Computed values

crystal & symmetry & system & method & remark & result \\
\hline
4H-SiC & - & S_C-Oᵢ, 4H polytype, charge +1, spin 1/2, on the quasi-cubic site of C, about C1 symmetry, nucleus: O with 3 Si at 1.67 to 1.78 Å, part of the defect, 2.1 Å from the atom with the most spin & HSE06 hybrid DFT & this charge is never the stable one & smallest-magnitude principal value of the ¹⁷O hyperfine tensor -68.6 MHz; ¹⁷O principal hyperfine coupling constant (middle by magnitude) -69.0 MHz; oxygen-17 hyperfine interaction tensor eigenvalue farthest from zero -129 MHz; core spin-polarisation contribution to A_iso(¹⁷O) 15.1 MHz \\
reaction H2* + Cl* → HCl* + H* on Si-terminated PtSi(011) (axes b < a < c) precovered with 6.3 Cl per nm² & - & periodic surface cell of 1.58 square nanometres & rev-vdW-DF2 & - & r‡(H–H), breaking bond 1.02 angstrom; hydrogen-chlorine distance in the activated complex (bond being formed) 1.67 angstrom; abs(ν_imag) at the TS, rigid slab 830 cm^-1; net Bader charge on the adsorbate in the activated complex -0.29 e; change in forward activation energy on including zero-point energy 0.00 eV \\
amorphous Ga-Zn oxide (Ga:Zn = 1:5) & - & Ga atom (bonded to 4 O at 1.82 to 1.93 Å), defect-free, quenched sample 6 & HSE06 on r2SCAN geometries & such values missed their lab check; a learned potential made the glass & ⁷¹Ga C_Q 18.3 MHz \\
sinoite (Si₂N₂O) & - & B_Si-F_O, charge -1, spin 1/2, about C1 symmetry, nucleus: N with 3 Si at 1.69 to 1.79 Å, 1.79 Å from the atom with the most spin & r2SCAN on HSE06 geometries & this charge is never the stable one & ¹⁴N nuclear quadrupole coupling constant -2.09 MHz; spin-up minus spin-down electron count in the atom's Voronoi cell 0.026 electrons \\
N₂H₄* → 2 NH₂* on Cp-precovered Rh(111) (1.9 Cp/nm²) & - & periodic surface cell of 1.57 square nanometres & harmonic transition-state theory on optB88-vdW//rev-vdW-DF2 & the same calculation in rev-vdW-DF2 missed its lab check on clean surfaces' barriers & log10 of the rate constant of the forward reaction in s⁻¹ at 200 °C 8.8; log10 of the rate constant of the forward reaction in s⁻¹ at 300 °C 9.4; log10 of the rate constant of the forward reaction in s⁻¹ at 400 °C 9.8; log10 of the reverse reaction rate per site in s⁻¹ at unit coverages and 300 °C -1.8 \\
hydroxylated bixbyite Y2O3(111), with 3.1 bridging OH per nm² & - & reaction OH* + MeOH → OMe* + H2O (surface group's replacement), 1.94 nm² cell & r2SCAN+rVV10 & - & TS bond length of the new H-O bond 1.29 angstrom; TS bond length of the new Y-O bond 2.41 angstrom; saddle-point distance R(O···H) of the bond broken in the reaction 1.12 angstrom; Y-O distance at the transition state (a bond that the reaction breaks, shortest of 3) 2.35 Å; Y-O distance at the transition state (a bond that the reaction breaks, longest of 3) 3.75 Å \\
rutile TiO₂ & P4₂/mnm & Al_Ti-Mg_Ti, charge state 0, total spin 1/2, approximate point group C1 & HSE06 hybrid DFT & a lower, rearranged state exists & net unpaired spin on all aluminum atoms combined 0.00 electrons; net unpaired spin on all magnesium atoms combined 0.01 electrons; net unpaired spin on all oxygen atoms combined 1.01 electrons; net unpaired spin on all titanium atoms combined -0.02 electrons \\
AlN & - & B_Al-Ge_Al, charge 0, spin 1/2, about C1 symmetry, nucleus: N with 3 Al at 1.88 to 1.90 Å and 1 Ge at 1.95 Å, 1.95 Å from the atom with the most spin & r2SCAN on HSE06 geometries & this charge is never the stable one; in a test radical the isotropic part was over 25% off the all-electron value & isotropic hyperfine parameter A_iso of ¹⁴N 33.5 MHz; dipolar hyperfine coupling T of ¹⁴N (A∥ = A_iso + 2T) 3.05 MHz \\